Task: estimate the PET-OMat-S (machine-learned potential) result for NiPd₃Pt₄Sn₄ [Cm] (remark: doubtful: a label or description may not fit the structure that was computed).
Answer: enthalpy of mixing ΔH_mix from the P21/m end members PdPtSn and NiPtSn 14.70 meV per atom